Computed values

When an O atom (bonded to 1 In, 2 Ga and 1 Zn; 3.31 Å from the defect) at interstitial H (charge -1; as a hydroxyl; nearest metals Ga at 2.3 Å, In at 2.4 Å, In at 2.4 Å, Zn at 2.5 Å and Ga at 2.5 Å) in amorphous indium gallium zinc oxide with an atomic ratio of In:Ga:Zn = 2:2:1 is calculated with LAK on r2SCAN geometries (remark: such values missed their lab check; a learned potential made the glass; it may ionize in a larger cell; metals trap two of the electrons, and in HSE06 such forms are almost never as stable as charge +1), the ¹⁷O quadrupole coupling C_Q (eQV_zz/h) is -2.32 MHz. We ran HSE06 on titanium at an interstitial site in 4H-SiC in P63mc (4H structure, defect charge +2, spin state S = 1, point group ≈ C_3v) and found that its total spin population on the C atoms is 0.53 electrons, its total spin population on the Si atoms is 0.32 electrons and its total spin population on the Ti atoms is 1.15 electrons. When cubic zinc-blende AlN with 25% of the cations substituted by Zn and 12.5% by Ta (cell and ions relaxed to zero stress, single Al30Zn12Ta6N48 SQS cell) is calculated with HSE06 on r2SCAN+rVV10 geometries (remark: not checked against measurements), the valence-band-edge shift from the wurtzite phase, referenced to the anions is -0.11 eV and the shift of the conduction band minimum from its wurtzite-phase value, referenced to the anions is -0.40 eV. When IrHF5(ads) → IrF5(ads) + H(ads) on IrAl(110) with mixed Al/Ir termination is calculated with rev-vdW-DF2, the r(Ir···H) of the scissile bond in the transition structure is 2.19 Å, the absolute value of the transition-state imaginary frequency, frozen slab is 166 cm^-1, the Bader charge on the adsorbate in the transition state (net) is -2.56 e and the zero-point energy correction to the forward activation energy is -0.04 eV.